Calculated properties

Calculations on the product complex of the gas-phase abstraction Ni(acac)2 + OH → Ni(CH3C(O)CHC(CH2)O)(acac) + H2O (quartet; acac: acetylacetonate) with PW6B95-D3(BJ)//ωB97X-D3(BJ) (remark: not checked against measurements; a ground state's spin is unsure) yield a H − H(separated reactants) at 298 K of -143.4 kJ mol⁻¹.
Calculations on the gas-phase reaction CH3C(CH3)C(CH3)CH3 → CH3C(CH2)C(CH3)CH3 + H with a collision-limit estimate on ωB97M-V//PBE0-D3(BJ) with Lindemann falloff (remark: not checked against measurements) yield a log k upper limit (base 10, k in s⁻¹) at 300 °C and 100 Pa N₂ of -15.2.
Calculations on an In atom (neighbours O at 2.10, 2.12, 2.18, 2.19, 2.24 and 2.28 Å; nearest metal Ga at 3.21 Å) in In-Ga-O in the amorphous phase (In:Ga at. ratio 1:1) (defect-free, melt-quenched sample 1) with r²SCAN ΔSCF (remark: not checked against measurements; a learned potential made the glass) yield an In 3d BE shift vs. mean In BE of the defect-free film of -0.26 eV.
With LAK, we obtain for HfCu₂P₂ (space group P3̄m1) (DFT-r2SCAN optimised crystal structure) an average Fermi velocity of 6.15 ×10⁵ m/s.
With r²SCAN with HSE06 band edges, we obtain for W on Al's site in InAl7N8 (space group Cm) (an ordered alloy, on the 4b site with 4 N neighbours at a mean 1.90 Å) a zero-phonon line energy E_ZPL for capture of a hole by the defect with charge +1 of 2.28 eV, a reorganization energy for hole capture by the q = +1 defect of 0.74 eV, a mean phonon energy of the q → q + 1 hole-capture transition with q = +1 of 83 meV, a lower limit on the Huang–Rhys factor for hole capture by a center of charge +1 of 9.0, a classical NMP hole-capture barrier (initial charge state +1) of 0.79 eV and an emission linewidth at 300 K for hole capture by the +1 charge state of 0.61 eV.
With r²SCAN + spin-orbit coupling, we obtain for Chevrel-phase TlMo₆Se₈ (DFT-r2SCAN optimised crystal structure) an average Fermi velocity of 1.48 ×10⁵ m/s.
With r²SCAN on r²SCAN+rVV10 geometries, we obtain for intact adsorbed aniline on AlN(101̄0) (clean surface) (surface coverage 1.08 nm⁻²) a ΔVL on adsorption with respect to the adsorbate-free substrate of -1.19 eV.
Calculations on the reaction HF(g) → HF(surface, split or whole) on initially clean wurtzite ZnO(101̄0) surface after adsorption of 0.7 HF molecules per nm² (1.34 nm² slab cell) with rev-vdW-DF2//r²SCAN+rVV10 (remark: not checked against measurements) yield a ΔEr averaged over coverage from 0 to this value of -1.32 eV.